When Bi2In3O4F7 in Aem2 is calculated with HSE06, the computed minimum direct band gap is 3.69 eV.

When Ba5 Nb3 O13 in P6₃/m is calculated with HSE06, the computed minimum direct band gap is 3.49 eV.

When Ca2 Li3 N4 P1 in P3̄m1 is calculated with r²SCAN, the computed minimum direct band gap is 2.41 eV.

We ran HSE06 on Ag10 F1 O16 P4 Ru1 in C2 and found that its computed minimum direct band gap is 2.10 eV.